Calculated properties

With r2SCAN, we obtain for a (100) slab of CoSeS in P213 (slab: large) a ΔE_ads(COOH) at the r²SCAN level of -0.59 eV, a ΔE_ads(HCOO) at the r²SCAN level of -0.90 eV and an adsorption energy of COOH relative to that of HCOO at the r²SCAN level of 0.31 eV. With r2SCAN, we obtain for a (001) slab of KAg2Se2 (potassium silver selenide) in I4/mmm (slab: large) a ΔE_ads(COOH) at the r²SCAN level of -0.78 eV. Calculations on a (100) slab of intermetallic NiInSn2 in Cmce (slab: large) with r2SCAN yield a ΔE_ads(COOH) at the r²SCAN level of -0.19 eV. With r2SCAN, we obtain for a (100) slab of Cu2FeS3 (copper iron sulfide) in Pnma (slab: large) a ΔE_ads(COOH) at the r²SCAN level of -0.75 eV, a ΔE_ads(HCOO) at the r²SCAN level of 0.16 eV and an adsorption energy of COOH relative to that of HCOO at the r²SCAN level of -0.9 eV. Calculations on a (111) slab of CuSe (copper(II) selenide) in F-43m (slab: large) with r2SCAN yield a ΔE_ads(COOH) at the r²SCAN level of -0.80 eV. With r2SCAN, we obtain for a (031) slab of FeCo2P3 (iron cobalt phosphide) in Pnma (slab: large) a ΔE_ads(COOH) at the r²SCAN level of -0.95 eV, a ΔE_ads(HCOO) at the r²SCAN level of -1.13 eV and an adsorption energy of COOH relative to that of HCOO at the r²SCAN level of 0.18 eV. Calculations on the (01-11) surface of RbAg2Se2 in P-3m1 with r2SCAN yield a ΔE_ads(COOH) at the r²SCAN level of -1.09 eV, a ΔE_ads(HCOO) at the r²SCAN level of -0.09 eV and an adsorption energy of COOH relative to that of HCOO at the r²SCAN level of -1.000 eV. With r2SCAN, we obtain for the (10-10) surface of WSe in P63/m (slab: large) a ΔE_ads(COOH) at the r²SCAN level of 0.15 eV, a ΔE_ads(HCOO) at the r²SCAN level of -0.14 eV and an adsorption energy of COOH relative to that of HCOO at the r²SCAN level of 0.29 eV.